RPBE on rescaled r2SCAN geometries predicts that cleavage fracture on a (0001) plane decorated with Al_Ru substitutional defects in ruthenium (P63/mmc, no. 194) (3.95 Al per nm² or 1 per 4 primitive cells of the plane, neutral cell, cut between atomic planes 2.13 Å apart) (remark: not checked against measurements; may be of another magnetic state) has an energy per unit cross-sectional area to cleave into two relaxed surfaces of 4.39 J m⁻².
B2GP-PLYP-D3(BJ)//ωB97X-D3(BJ) gives gaseous FeI(CO)3 (name: tricarbonyliodoiron) (remark: not checked against measurements; a ground state's spin is unsure; probably a little low, as the bonds to iodine come out too short) an EA_v of 0.96 eV.
rev-vdW-DF2 gives the splitting of surface-bound Rh(CH3CH(CH2)CH3)(CO)2 into Rh(CO)2 and CH3CH(CH2)CH3 adsorbates on the aluminum/rhodium-terminated (110) face of RhAl (remark: this method missed its lab check) an Ea from the adsorbed reactant of 0.54 eV.
r2SCAN predicts that an O atom (bonded to 1 In and 2 Ga; 3.24 Å from the defect) at an O vacancy (charge 0; the missing O was bonded to 2 In and 1 Ga; nearest metals In at 1.6 Å, Ga at 1.9 Å, In at 2.0 Å, Ga at 3.2 Å and Ga at 3.2 Å) in amorphous oxide with a metal composition of In:Ga:Zn = 1:3:2 (remark: such values missed their lab check; a learned potential made the glass) has a ¹⁷O C_Q of 5.43 MHz and a quadrupolar asymmetry of 0.08.
LAK on r2SCAN geometries gives an O atom (neighbours Zn at 2.04 Å (which has 5 O), In at 2.07 Å (3 O), In at 2.18 Å (6 O), In at 2.27 Å (6 O); 2.77 Å from the defect) at an O vacancy (charge +1; the missing O was bonded to 1 In and 2 Zn; nearest metals In at 1.4 Å, Zn at 2.5 Å, Zn at 2.8 Å, In at 3.0 Å and Zn at 3.2 Å) in amorphous In-Ga-Zn oxide (In:Ga:Zn = 2:1:3) (remark: a learned potential made the glass; this form is never the stable one in HSE06) a Ns↑ − Ns↓ in the atom's PAW sphere of 0.005 electrons and a p-orbital spin population in the atom's PAW sphere of 0.078 electrons.
ωB97M-V//PBE0-D3(BJ) predicts that the gas-phase reaction AlH2(OtBu) → AlH(OtBu) + H (remark: not checked against measurements) has an enthalpy of bond dissociation at 298 K of 359.8 kJ mol⁻¹, a ΔG (298 K, 1 bar) of 324 kJ mol⁻¹, a ΔG (500 K, 1 bar) of 300 kJ mol⁻¹ and a ΔG (700 K, 1 bar) of 275 kJ mol⁻¹.
rev-vdW-DF2 gives an ordered monolayer of the thiol C8H18S (R-SH → RS* + H*, R = octyl, H* on a surface anion) on bare monoclinic HfO2(-111) (2.29 molecules per nm², 1 per cell) (remark: not checked against measurements) a ΔE_rxn per molecule (vs uncoated surface + gas, negative if favourable) of -2.16 eV and a monolayer formation energy per unit area from the uncoated surface and the gas (negative if favourable) of -4.9 eV/nm².
r2SCAN gives Rh (Fm-3m) (under a constant hydrostatic tension of 2 GPa, in shear on (111) along [11-2], other stresses relaxed, stress and strain counted from the hydrostatic state) a shear component of the Cauchy stress at an imposed shear strain of 17.5% of 11.7 GPa.